{"formula": "Ti2RuNiBi2", "sg": "I-42d", "xc": "SevenNet-0 (machine-learned potential)", "volume [Å³ per atom]": 19.8}
{"formula": "InGaSeTe", "sg": "R3m", "xc": "DFT (LDA)", "volume [Å³ per atom]": 28.7}
{"formula": "YPd5S", "sg": "P4/mmm", "xc": "DFT (PBEsol)", "volume [Å³ per atom]": 16.1}
{"formula": "CoPd2PtS6", "sg": "R-3", "xc": "MACE-MPA-0 (machine-learned potential)", "volume [Å³ per atom]": 18.0}
{"formula": "LaCu2Ga2", "sg": "P4/nmm", "xc": "MACE-MPA-0 (machine-learned potential)", "volume [Å³ per atom]": 18.8}
{"formula": "BeCd3TeS3", "sg": "Amm2", "xc": "SCAN", "volume [Å³ per atom]": 24.4}
{"formula": "silver dithionate (AgSO3)", "sg": "P21/m", "xc": "DFT (PBEsol)", "volume [Å³ per atom]": 12.3}
{"formula": "C6H4BClF3AsO2", "sg": "C2/c", "xc": "r²SCAN+D3(BJ)-ATM", "volume [Å³ per atom]": 13.7}